Simulation summary

With r²SCAN, we obtain for Eu4N4Zr (11-1) in C2/c a work function of 2.41 eV. With r²SCAN, we obtain for a neutral N vacancy in Mo2N in I41/amd a change in net magnetic moment per vacancy of 0.00 Bohr magnetons.